Task: estimate the r2SCAN meta-GGA result for orthorhombic MgPd3 (Pmmn, orthorhombic) (at 12 GPa).
Answer: a-axis length 4.438 Å, lattice constant b 5.498 Å, unit-cell edge length c 4.675 Å, density 10.01 g cm⁻³, average nearest-neighbor distance 2.701 Å and minimum first-shell distance around Pd 2.699 Å

Task: estimate the GFN1-xTB (tight binding) result for trigonal Ge4Si5C3 (P3m1, trigonal) (+1.6% biaxial strain in the (0001) plane, other dimensions held).
Answer: average DOS within approximately ±0.4 eV of the Fermi level 0.133 states/eV per atom, E_strained − E_unstrained 5.802 meV atom⁻¹ and mean in-plane stress σ∥ (positive = tensile) 3.281 GPa

Task: estimate the RPA@PBEsol result for cubic AlAg3 (Pm-3m, cubic) (remark: doubtful: it includes the strain energy of another functional's geometry).
Answer: formation energy per atom -0.1 eV/atom

Q: What does r2SCAN meta-GGA give for orthorhombic Ca3FeN3 (Cmcm, orthorhombic)?
A: The magnetic moment per atom is 0.4 μB per atom.

Task: estimate the DFT-LDA result for hexagonal Fe3C (P6322, hexagonal) (-1.5% biaxial strain in the (0001) plane).
Answer: calculated band-gap energy 0.0 eV
In experiments on unstrained Fe3C (Pnma), the band gap is 0 eV (a metal, no gap).

Q: What does DFT (PBEsol) give for chalcopyrite CuTlTe2?
A: The mean atomic volume is 30 A^3/atom.

Task: estimate the DFT (PBEsol) result for rhombohedral Fe6Si (R-3m, rhombohedral).
Answer: mean atomic volume 11 A^3/atom

Task: estimate the HSE06 hybrid DFT result for a sheet of ScGeBiTe4 (+0.75% biaxial strain in its plane) (remark: doubtful).
Answer: electron affinity 5.0 eV

Task: estimate the DFT-LDA result for monoclinic Zr3TiCo4Ge4 (Pm, monoclinic) (+0.8% uniaxial strain along [100]).
Answer: calculated band-gap energy 0.0 eV

Task: estimate the HSE06 hybrid DFT result for orthorhombic Mg8SeTe7 (Fmm2, orthorhombic) (+1.5% biaxial strain in the (100) plane, other dimensions held).
Answer: calculated band-gap energy 3.0 eV

Task: estimate the HSE06 hybrid DFT result for rhombohedral HgGaSbSe (R3m, rhombohedral) (remark: doubtful: the gap is so narrow that the bands may be inverted).
Answer: directionally averaged hole effective mass (harmonic mean) 0.068 m_e

Q: What does r2SCANh give for tetragonal AgAuGa2Se4 (I-4, tetragonal) (+1.5% uniaxial strain along [100])?
A: The calculated lowest direct band-gap energy E_dir is 0.756 eV.

Task: estimate the r2SCAN meta-GGA result for hexagonal Nb3Se4 (P63/m, hexagonal).
Answer: elastic tensor component C33 172.4 GPa, elastic tensor component C44 63.17 GPa, Poisson's ratio from the Hill-averaged bulk and shear moduli 0.248, polycrystalline longitudinal elastic wave velocity vl 4.679 km/s, transverse elastic wave velocity in the polycrystal 2.710 km/s and Debye temperature from elastic constants 319.4 K

Task: estimate the r2SCAN+rVV10 result for orthorhombic BaCa3O4 (Cmmm, orthorhombic).
Answer: CBM effective mass 0.57 m_e

Task: estimate the rev-vdW-DF2 result for tetragonal Mn4FeIr3 (I4/mmm, tetragonal).
Answer: magnetic moment per atom 1.8 μB per atom

Q: What does optB88-vdW give for Ta2TiSi3C6 (P3m1) (+2% biaxial strain in the (11-20) plane) (remark: doubtful: the average over energy may be far from the value at the Fermi level itself, and can even change the other way)?
A: The average DOS within approximately ±0.4 eV of the Fermi level is 0.312 states/eV per atom.